First-principles data

formula & symmetry & system & method & strain component in the direction normal to (0001) [%] \\
\hline
La3YO6 & R-3 & -2% biaxial strain in the (0001) plane & DFT-PBE & 2.456 \\
GaAlNAs & P3m1 & -1% biaxial strain in the (0001) plane & DFT-PBEsol & 0.523 \\
Hf4ZrNbN6 & P3m1 & -1.5% biaxial strain in the (0001) plane & DFT-r2SCAN & 1.335 \\
LiMg7 & No. 187 & (0001) biaxial strain, ε = -0.5% & DFT-PBEsol & 0.241 \\
Pt2S3Tl & No. 164 & (0001) biaxial strain, ε = -0.75% & DFT-PBE & 1.152 \\
AsO6PbSb & No. 149 & (0001) biaxial strain, ε = -2.4% & DFT-PBEsol & 2.535 \\
Cd2SeTe & P3m1 & -1.5% biaxial strain in the (0001) plane & DFT-PBE & 1.167 \\
MoS4W & No. 187 & (0001) biaxial strain, ε = +1% & PBE+D3(BJ) & -0.320 \\